| formula | symmetry | method | states at the Fermi level [per eV per atom] |
|---|---|---|---|
| Ti4CoGa3 | Pmm2 | r²SCAN | 0.67 |